DFT results

Q: What does ωB97M-V//ωB97X-D3(BJ) give for the gas-phase dissociative ionization e⁻ + CH3Cl → CH3 + Cl⁺ + 2 e⁻?
A: The reaction threshold energy from thermochemistry at 0 K is 16.57 eV.

Q: What does CCSD(T)//ωB97X-D3(BJ) give for the gas-phase dissociative electron attachment e⁻ + AlHMe2 → AlHMe + CH3⁻ (remark: not checked against measurements)?
A: The reaction threshold energy from thermochemistry at 0 K is 3.47 eV.

Task: estimate the B2GP-PLYP-D3(BJ)//ωB97X-D3(BJ) result for the gas-phase dissociative electron attachment e⁻ + CrBr2 → CrBr⁻ + Br (remark: not checked against measurements; a ground state's spin is unsure).
Answer: reaction threshold energy from thermochemistry at 0 K 1.96 eV

Task: estimate the r2SCAN-D4//ωB97X-D3(BJ) result for the gas-phase ion-pair formation e⁻ + GeCl2(C2H4) → GeCl(C2H4)⁺ + Cl⁻ + e⁻ (remark: not checked against measurements).
Answer: reaction threshold energy from thermochemistry at 0 K 7.23 eV

Q: What does r2SCAN-D4//ωB97X-D3(BJ) give for the gas-phase dissociative electron attachment e⁻ + AsMe2(NHMe) → AsMe2⁻ + NHMe (remark: not checked against measurements)?
A: The reaction threshold energy from thermochemistry at 0 K is 1.85 eV.

Task: estimate the CCSD(T)//ωB97X-D3(BJ) result for the gas-phase dissociative electron attachment e⁻ + SbMe2 → SbMe + CH3⁻ (remark: not checked against measurements).
Answer: reaction threshold energy from thermochemistry at 0 K 2.15 eV

Q: What does CCSD(T)//ωB97X-D3(BJ) give for dissociative ionization of gaseous InH(OH) into In(OH) + H⁺ + 2 e⁻ by electron impact (remark: not checked against measurements)?
A: The reaction threshold energy from thermochemistry at 0 K is 14.41 eV.

Q: What does r2SCAN-D4//ωB97X-D3(BJ) give for H⁻ formation from gaseous RhHCl2 by electron-induced ion-pair dissociation, leaving RhCl2⁺ (remark: not checked against measurements; a ground state's spin is unsure)?
A: The reaction threshold energy from thermochemistry at 0 K is 11.57 eV.

Q: What does CCSD(T)//ωB97X-D3(BJ) give for the gas-phase ion-pair formation e⁻ + SnH3(CF3) → SnH3⁺ + CF3⁻ + e⁻ (remark: not checked against measurements)?
A: The reaction threshold energy from thermochemistry at 0 K is 8.73 eV.

Task: estimate the CCSD(T)//ωB97X-D3(BJ) result for the gas-phase DEA channel RhI(CO)3 + e⁻ → RhI(CO)2⁻ + CO (remark: not checked against measurements).
Answer: reaction threshold energy from thermochemistry at 0 K -1.01 eV

Q: What does PBE0-D3(BJ)//ωB97X-D3(BJ) give for the gas-phase dissociative ionization e⁻ + SiH2Et → SiHEt⁺ + H + 2 e⁻ (remark: not checked against measurements)?
A: The reaction threshold energy from thermochemistry at 0 K is 10.81 eV.

Q: What does r2SCAN-D4//ωB97X-D3(BJ) give for the gas-phase dissociative ionization e⁻ + Ti(NH2)2(NMe2) → Ti(NH2)2⁺ + NMe2 + 2 e⁻ (remark: not checked against measurements)?
A: The reaction threshold energy from thermochemistry at 0 K is 9.87 eV.